DFT results

We ran PET-OMat-S (machine-learned potential) on Zr<sub>2</sub>WSi<sub>6</sub> (zirconium tungsten silicide) (C222) and found that its G<sub>VRH</sub> is 105.9 GPa, its E<sub>VRH</sub> is 255.5 GPa, its Hill-averaged Poisson ratio is 0.206, its longitudinal sound velocity v<sub>l</sub> (polycrystalline) is 6.707 km/s, its transverse acoustic velocity v<sub>T</sub> in polycrystalline form is 4.080 km/s and its θ<sub>D</sub> from the mean sound velocity is 538.1 K.
We ran PBEsol on Y<sub>4</sub>SnN<sub>2</sub>S (P-6m2) and found that its density of states N(E) averaged over approximately E<sub>F</sub> ± 0.2 eV is 0.306 states/eV per atom, its G<sub>VRH</sub> is 72.04 GPa, its E<sub>VRH</sub> is 178.1 GPa, its elastic constant C<sub>11</sub> is 201.1 GPa, its elastic constant C<sub>12</sub> is 63.22 GPa and its elastic constant C<sub>13</sub> is 66.70 GPa.
We ran PBEsol on intermetallic TaMoW<sub>8</sub> (P-1) (remark: without LO-TO splitting) and found that its highest-frequency Γ mode without LO–TO splitting is 254 cm⁻¹.
We ran PET-OMat-S (machine-learned potential) on Ta<sub>2</sub>VN<sub>3</sub> (tantalum vanadium nitride) (P-62c) and found that its lowest zone-centre optic mode frequency (negative when imaginary) is 152.5 cm⁻¹.
We ran PBEsol on LiAgSc2Te4 (I-4) and found that its compression modulus is 33 GPa.
When TaPdGe<sub>2</sub> (tantalum palladium germanide) (P4/nmm) (using the TaCuGe<sub>2</sub> cell parameters) is calculated with HSE06, the density of states N(E) averaged over approximately E<sub>F</sub> ± 0.2 eV is 0.378 states/eV per atom.
When TaRh2Al (P4/mmm) is calculated with HISS, the cell volume per atom is 14.1 Å^3/atom.
When intermetallic TaNbW<sub>3</sub> (I4mm) is calculated with r2SCAN, the phonon resistivity ρ<sub>ph</sub> perpendicular to c at T = 300 K is 4.391 uOhm cm, the c-axis electron-phonon resistivity at 300 K is 6.626 uOhm cm, the dimensionless electron–phonon coupling λ<sub>el</sub>-ph is 0.216 and the electron mean free path λ (300 K) is 19.18 nm.
We ran HSE06 on Na<sub>4</sub>Be<sub>4</sub>As<sub>3</sub>P (I4mm) and found that its calculated bandgap is 2.03 eV.
We ran rev-vdW-DF2 on LaScS<sub>2</sub> (lanthanum scandium sulfide) (P4/mmm) and found that its density of states N(E) averaged over approximately E<sub>F</sub> ± 0.4 eV is 0.666 states/eV per atom and its ΔH<sub>mix</sub> relative to ScS (Fm-3m) and LaS (Fm-3m) is 171.2 meV/atom.
We ran HSE06+D3(BJ) on VF<sub>2</sub>Cl<sub>2</sub> (P2/c) (pressurized to 4.5 GPa) and found that its cell volume per atom is 15.8 Å^3/atom.
We ran PBEsol on Mg4NbO5 (I4/m) and found that its cell volume per atom is 9.8 Å^3/atom.